DFT results

compound, symmetry, case, theory, remark, surface energy [J/m²], lab value
Co3 Mn4, R-3, (21-31) surface, r2SCAN, -, 2.21, -
Li1 O2 Ta1, P6_3/mmc, (0001) surface, r2SCAN, may be polar, 2.17, -
cubic potassium cesium antimonide, -, (111) surface, r²SCAN+rVV10, may be polar, 0.40, -
Ge3 La2 Pt1, P-3m1, (20-21) surface, r2SCAN, perhaps lowered by a distortion, 0.93, -
Fe3 Mn1 Ti2, P6_3/mmc, (20-23) surface, r2SCAN, -, 2.55, -
Ag7 Hg2 Mg3, P4/mmm, (001) surface, r2SCAN, -, 0.85, -
SrCaYRuO6, Pc, (10-1) surface, r2SCAN, -, 1.34, -
C3 N1 Ti4, R-3m, (01-18) surface, r2SCAN, -, 1.66, -
fcc metallic lead, -, (111) surface, r2SCAN, -, 0.32, "Pb (fcc, Fm-3m): mean surface energy = 0.61 J/m² (value for 0 K)"
NbNiAl, Amm2, (010) surface, r2SCAN, -, 2.35, -
Co3 Fe13, P4/mmm, (110) surface, r2SCAN, -, 2.62, -
K4BaNb5O15, C2/m, (010) surface, r2SCAN, -, 1.13, -
Ga1 Lu1 Ni1, Pnma, "(101) surface, spin-restricted", r2SCAN, -, 1.34, -
Fe11 Mo1 Y1, Imm2, (100) surface, r2SCAN, -, 2.22, -
H3 I1 Sr2, P-3m1, (0001) surface, r2SCAN, may be polar, 1.10, -
Ti5Si3 (pentatitanium trisilicide), P6_3/mcm, (10-12) surface, r2SCAN, -, 2.14, -